When InP containing 1.2×10¹⁵ cadmium atoms per cm³ and subjected to +0.56% strain is calculated with VASP (r2SCAN), the impurity binding energy is 42.6 meV, the r.m.s. radius is 2.41 nm and the T_freeze-out is 80.4 K.

We ran VASP (r2SCAN) on strained GaP:Cd with N_Cd = 3×10¹³ cm⁻³ and ε = +0.1% and found that its impurity binding energy is 72.2 meV and its T_freeze-out is 81.1 K.

We ran effective-mass theory with HSE06 parameters and dopant level on Si with 4×10¹⁴ cm⁻³ Ga at +0.45% strain and found that its impurity binding energy is 44.1 meV.

When GaP with 3×10¹⁵ cm⁻³ Mg at +0.6% strain is calculated with VASP (r2SCAN), the impurity binding energy is 44.4 meV, the r.m.s. radius is 2.50 nm and the T_freeze-out is 93.3 K.

We ran VASP (PBEsol) on boron-doped silicon (4×10¹⁴ cm⁻³) at a strain of +0.5% and found that its impurity binding energy is 33.9 meV, its r.m.s. radius is 3.08 nm and its T_freeze-out is 59.9 K.

We ran VASP (r2SCAN) on GaAs with 1×10¹⁵ cm⁻³ Ge at +0.4% strain and found that its impurity binding energy is 26.9 meV, its r.m.s. radius is 3.61 nm and its T_freeze-out is 58.8 K.

We ran VASP (r2SCAN) on strained InP:Hg with N_Hg = 1×10¹³ cm⁻³ and ε = +0.45% and found that its impurity binding energy is 63.9 meV, its r.m.s. radius is 1.78 nm and its T_freeze-out is 69.2 K.

We ran VASP (PBEsol) on silicon containing 4×10¹³ aluminum atoms/cm³ and strained by +0.6% and found that its impurity binding energy is 37.5 meV and its r.m.s. radius is 2.79 nm.

When +0.3%-strained GaAs with Si impurities at a density of 1.8×10¹⁴ cm⁻³ is calculated with VASP (PBEsol), the impurity binding energy is 22.6 meV, the r.m.s. radius is 4.32 nm and the T_freeze-out is 41.9 K.

When +0.6%-strained InP with Be impurities at a density of 2×10¹⁴ cm⁻³ is calculated with VASP (r2SCAN), the impurity binding energy is 34.0 meV, the r.m.s. radius is 2.92 nm and the T_freeze-out is 54.9 K.

When strained SiC:P with N_P = 2.2×10¹³ cm⁻³ and ε = +0.6% is calculated with VASP (r2SCAN), the impurity binding energy is 44.1 meV, the r.m.s. radius is 2.96 nm and the T_freeze-out is 53.1 K.

We ran effective-mass theory with HSE06 parameters and dopant level on GaP containing 1×10¹⁵ beryllium atoms per cm³ and subjected to +0.45% strain and found that its impurity binding energy is 46.1 meV.